At the SCAN level, PtCu6Ge in P-6m2 (remark: doubtful: it includes the strain energy of another functional's geometry) shows a heat of formation of -0.11 eV atom⁻¹.
At the PBE+U level, Co3V4O6F6 in C2 shows a heat of formation of -2.17 eV atom⁻¹.
According to rev-vdW-DF2, Sn3MoSe2Te6 in P3m1 has a heat of formation of -0.05 eV atom⁻¹.
According to DFT-r2SCAN, Pt2NiIrAl6 in P3m1 has a heat of formation of -0.92 eV atom⁻¹.
According to rSCAN, CoAgSn2 in P-3m1 (remark: doubtful: it includes the strain energy of another functional's geometry) has a heat of formation of 0.12 eV atom⁻¹.
At the DFT (LDA) level, Ag2ZnSnS2Te2 in P1 (remark: doubtful: it includes the strain energy of another functional's geometry) shows a heat of formation of -0.14 eV atom⁻¹.
According to DFT-PBEsol, ScZn4As2 in P42/mnm has a heat of formation of -0.14 eV atom⁻¹.
At the DFT-r2SCAN level, InSiO in R-3m shows a heat of formation of -0.76 eV atom⁻¹.
According to r²SCAN-L, Ge2Si in I4/mmm (atoms initially in the MoSi2-type arrangement) has a heat of formation of 0.60 eV atom⁻¹.
According to MACE-MPA-0 (machine-learned potential), NaSrGeNbO6 in F-43m has a heat of formation of -2.48 eV atom⁻¹.
At the DFT-r2SCAN level, Zr4N3 in R3m shows a heat of formation of -1.71 eV atom⁻¹.
At the optB88-vdW level, WZnGa2 in I-4m2 shows a heat of formation of 0.10 eV atom⁻¹.